Computed values

Within DD-PBE0 on HSE06 geometries, Al on Y's site in cubic Y2O3 (Ia-3) (charge +2, spin 1, on the Y site with 6 O at a mean 2.28 Å, about C2 symmetry, nucleus: Y with 6 O at 2.24 to 2.37 Å, 4.96 Å from the atom with the most spin, mean of 2 alike) is found to have a net spin on the atom (in its Voronoi cell) of 0.001 electrons.

The Y–F complex (YHf–FO) in orthorhombic HfO₂ (hafnium oxide) (Pca2₁) (charge +1, spin 1/2, on the O site with 3 Hf at a mean 2.10 Å, about C1 symmetry, nucleus: Hf with 7 O at 2.09 to 2.23 Å, 2.12 Å from the atom with the most spin) was studied in r2SCAN on HSE06 geometries (remark: the electron may be partly the host's own), where its net spin on the atom (in its Voronoi cell) equals -0.011 electrons.

Within r2SCAN on HSE06 geometries, vanadium replacing Si adjacent to Si on the C site in 4H-SiC (4H polytype, charge +2, spin 1/2, on the hexagonal site of C and the hexagonal site of Si, about Cs symmetry, nucleus: C with 4 Si at 1.84 to 1.89 Å, 3.68 Å from the atom with the most spin, mean of 2 alike) is found to have a net spin on the atom (in its Voronoi cell) of 0.005 electrons.

Within r2SCAN on HSE06 geometries, the Ti–Ge complex (TiZr–GeZr) in monoclinic ZrO₂ (charge +1, spin 1/2, about C1 symmetry, nucleus: Ti with 7 O at 1.84 to 2.44 Å, part of the defect, 2.02 Å from the atom with the most spin) (remark: a lower, rearranged state exists) is found to have a net spin on the atom (in its Voronoi cell) of -0.031 electrons.

Within PBEsol on HSE06 geometries, the Co–Zn complex (Coᵢ–Zn_Si) in diamond cubic Si (charge -1, spin 1, about C3v symmetry, nucleus: Si with 4 Si at 2.34 to 2.37 Å, 4.44 Å from the atom with the most spin, mean of 6 alike) is found to have a net spin on the atom (in its Voronoi cell) of 0.019 electrons.

Within DD-PBE0 on HSE06 geometries, the Sr–Si complex (SrLa–SiLa) in A-La₂O₃ (charge +1, spin 1/2, about C1 symmetry, nucleus: La with 7 O at 2.35 to 2.70 Å, 2.7 Å from the atom with the most spin) (remark: a lower, rearranged state exists) is found to have a net spin on the atom (in its Voronoi cell) of -0.004 electrons.

Within PBEsol on HSE06 geometries, Cu on Hf's site in HfSiO4 (I41/amd) (charge -2, spin 1/2, about C2v symmetry, nucleus: Si with 4 O at 1.62 to 1.64 Å, 3.51 Å from the atom with the most spin, mean of 2 alike) is found to have a net spin on the atom (in its Voronoi cell) of 0.004 electrons.

Within r2SCAN on HSE06 geometries, Co on Si's site in Si2N2O (Cmc21) (charge -2, spin 3/2, about C1 symmetry, nucleus: Co with 1 O at 1.87 Å and 3 N at 1.95 to 1.96 Å, part of the defect and with the most spin) is found to have a net spin on the atom (in its Voronoi cell) of 2.580 electrons.

Ni replacing Si (NiSi) in zinc-blende Si₀.₅Ge₀.₅ (an ordered alloy, charge +1, spin 1/2, about C3v symmetry, nucleus: Ni with 4 Ge at 2.31 to 2.35 Å, part of the defect and with the most spin) was studied in PBEsol on HSE06 geometries (remark: sensitive to the k-mesh), where its net spin on the atom (in its Voronoi cell) equals 0.301 electrons.

Within r2SCAN on HSE06 geometries, the Zn–Zn complex (ZnGa–ZnGa) in zinc-blende GaP (F-43m) (charge -1, spin 1/2, about C2v symmetry, nucleus: Ga with 4 P at 2.32 to 2.37 Å, 2.32 Å from the atom with the most spin, mean of 2 alike) (remark: probably depends on the cell's size) is found to have a net spin on the atom (in its Voronoi cell) of -0.001 electrons.

Within PBEsol on HSE06 geometries, F on O's site next to Y on Hf's site in HfZrO4 (Pc) (polar orthorhombic phase, Hf and Zr in alternate (001) planes, charge -1, spin 1/2, on the O site with 1 Hf and 2 Zr at a mean 2.11 Å, about C1 symmetry, nucleus: F with 2 Zr at 2.18 to 2.23 Å and 1 Y at 2.32 Å, part of the defect, 2.18 Å from the atom with the most spin) (remark: this charge is never the stable one) is found to have a net spin on the atom (in its Voronoi cell) of 0.013 electrons.

Zr replacing Al (ZrAl) in wurtzite AlN (charge -1, spin 1, about C3v symmetry, nucleus: Zr with 5 N at 2.14 to 2.66 Å, part of the defect and with the most spin) was studied in HSE06, where its net spin on the atom (in its Voronoi cell) equals 1.081 electrons, its net s spin on the atom (in its PAW sphere) equals 0.065 electrons, its net p spin on the atom (in its PAW sphere) equals -0.006 electrons, its net d spin on the atom (in its PAW sphere) equals 0.721 electrons and its net f spin on the atom (in its PAW sphere) equals 0.001 electrons.